Within GGA-PBEsol, Y at the Σ13 (431)[-111] symmetric tilt grain boundary in bcc Mo (one solute atom per 1.01 nm²) (remark: only its sign in r2SCAN was checked against measurements) is found to have a Rice-Wang ΔW_sep per solute, no solute migration to a better surface site after cleavage (< 0 embrittling) of -1.06 eV.

Si located at the Σ7 (321)[-111] symmetrical tilt grain boundary in body-centred cubic W (0.94 nm² per solute atom) was studied in RPBE (remark: only its sign in r2SCAN was checked against measurements), where its Rice-Wang ΔW_sep per solute, no solute migration to a better surface site after cleavage (< 0 embrittling) equals -0.21 eV.